Computed values

Fe₄Co₆MnPdNi₄ (Fmmm) was studied in r2SCAN, where its average volume per atom equals 11.5 Å³ per atom.
Within PBEsol, ZnCdP₄ (F222) is found to have an average volume per atom of 19.8 Å³ per atom.